indium antimonate (InSbO$_{4}$) [P2$_{1}$/c]
functional: DFT-r2SCAN
bulk modulus: 190 GPa